Calculated properties

Calculations on a neutral tellurium antisite on the yttrium site (next to 3 Se and 3 Te) in Y8PTe4Se3 (space group R-3m, no. 166) (32 atoms/cell) with r2SCAN yield a mean outward shift of the defect site's first shell of neighbours of 0.304 Å and a largest shift of a host atom of 0.674 Å. Calculations on a neutral zinc monovacancy (site 1 of 5) in MgZn5S5Se (space group Cm, no. 8) (36 atoms/cell) with r2SCAN yield a mean outward shift of the defect site's first shell of neighbours of -0.049 Å and a largest shift of a host atom of 0.121 Å.